r2SCAN+rVV10//rev-vdW-DF2 predicts that the reaction Hf(NH2)Cl* → Hf(NH2)* + Cl* on Hf/N-terminated HfN(100) (remark: this method puts whole depositions too far uphill; the program warned about an electronic state) has a reaction energy (each species adsorbed separately) of 0.91 eV.

rev-vdW-DF2 gives Al(CH₃CH(CH₂)CH₃)3(ad) + TiI₄(ad) → Al(CH₃CH(CH₂)CH₃)3I(ad) + TiI₃(ad) on γ-TiAl(110) (Al-terminated) (remark: this method puts whole depositions too far uphill; an adsorbed state has a lower form, perhaps behind a barrier) a reaction energy (each species adsorbed separately) of -1.48 eV.

ωB97M-V//r2SCAN+rVV10 predicts that the reaction [CH3O3S]* + Hf(NMe2)4 → NMe2* + [CH3O3S]Hf(NMe2)3 (Hf(NMe2)4 = tetrakis(dimethylamido)hafnium) at a full inhibitor layer of methanesulfonic acid (bound by MeSO3H + NH2* → CH3SO3* + NH3; 3.4 per nm²), less one molecule per cell, on a-Si₃N₄ slab terminated by NH₂ (4.3 nm⁻²) and NH (4.3 nm⁻²) (in-plane cell area 1.16 nm²) (remark: not checked against measurements; its edge-sharing tetrahedra may be unusually reactive; one patch of a glass that a learned potential made; the separated products may be too high; the slab has a lower form) has a reaction energy (from the separated reactants to the separated products) of -0.66 eV.

rev-vdW-DF2 predicts that the dissociation of adsorbed CH₄ into adsorbed CH₃ and H on Cu(111) (remark: not checked against measurements) has a reaction energy (each species adsorbed separately) of 0.74 eV.

RPBE//rev-vdW-DF2 gives the dissociation of adsorbed CpH into adsorbed Cp and H on the Al-terminated Al₃Ti(110) surface (remark: not checked against measurements) a reaction energy (each species adsorbed separately) of -0.06 eV.

r2SCAN+rVV10//rev-vdW-DF2 gives the reaction W((CH3)3CN)* → W(CH3C(CH2)(CH3)N)* + H* on Si-terminated tetragonal WSi2(112) (remark: this method puts whole depositions too far uphill) a reaction energy (each species adsorbed separately) of -0.20 eV.

optB88-vdW//rev-vdW-DF2 gives Si(CH₃)(CHCH₂)(a) → SiCH₃(a) + CH₂CH(a), θ-CuAl₂(001), Al termination (remark: not checked against measurements) a reaction energy (each species adsorbed separately) of -0.20 eV.

optB88-vdW//rev-vdW-DF2 predicts that the reaction MoBr* → Mo* + Br* on Si-terminated Mo5Si3(110) (remark: this method puts whole depositions too far uphill) has a reaction energy (each species adsorbed separately) of 0.50 eV.

rev-vdW-DF2 predicts that the elementary step W(CO)₆* + O* → W(CO)₅* + CO₂* on W(110) (remark: this method puts whole depositions too far uphill) has a reaction energy (each species adsorbed separately) of -4.31 eV.

RPBE//rev-vdW-DF2 gives the decomposition step of surface-bound cyclic CH₂CH₂CH₂CHCH to cyclic CH₂CH₂CHCHCH plus adsorbed H on Mo(110) (remark: not checked against measurements) a reaction energy (each species adsorbed separately) of -0.13 eV.

r2SCAN+rVV10 gives the reaction Si-CH3 + H2S → Si-SH + CH4 of one molecule with one Si-CH3 bond in low-k organosilicate glass (SiCOH) with a 2:3 CH3:Si ratio (Si₂₇C₁₈O₄₅H₅₄ supercell) (single site chosen for a low-energy product: bond length 1.84 Å, Si under attack with 3 O and 1 C neighbors, departing C with 3 H and 1 Si neighbors and angles to the bond of 110°, 111° and 111°) (remark: this method missed its lab check on reaction energies; the glass is a bond-switching model) a reaction energy (from the free gas and the empty glass, with the by-product removed to the gas, negative if favourable) of -0.73 eV.

optB88-vdW//rev-vdW-DF2 predicts that the dissociation of adsorbed CCHCHCHCO into adsorbed CCHCHCHC and O on Rh(111) (remark: not checked against measurements) has a reaction energy (each species adsorbed separately) of -0.32 eV.

rev-vdW-DF2 gives the reaction CH2N* → CH2* + N* on Mo/N-terminated β-Mo2N(001) (remark: not checked against measurements) a reaction energy (each species adsorbed separately) of -0.35 eV.

rev-vdW-DF2 gives the reaction Rh(cyclo[CCHCHCHCH])(CO)2* → Rh(CO)2* + cyclo[CCHCHCHCH]* on Si-terminated MnP-type RhSi(011) (axes b < a < c) (remark: this method puts whole depositions too far uphill) a reaction energy (each species adsorbed separately) of -0.25 eV.

optB88-vdW//rev-vdW-DF2 predicts that the decomposition of adsorbed SiOC(CF₃)(CHC(CF₃)(O)) to adsorbed hexafluoroacetylacetonate and an adsorbed silicon atom on Ir(111) (hfac: hexafluoroacetylacetonate) (remark: not checked against measurements) has a reaction energy (each species adsorbed separately) of 0.37 eV.

r2SCAN+rVV10 gives the reaction Mo(NtBu)2(NMe2)2 → Mo(NtBu)2(NMe2)* + NMe2* (Mo(NtBu)2(NMe2)2 = bis(tert-butylimido)bis(dimethylamido)molybdenum) at a full inhibitor layer of acetylacetone (enol) (bound by Hacac → C5H7O2* + ½ H2; 3.4 per nm²), less one molecule per cell, on bare TiN(100) (1.78 nm² cell) (remark: not checked against measurements; a product has no bond to the surface, and might desorb) a reaction energy (from the separated reactants to the adsorbed products) of -0.15 eV.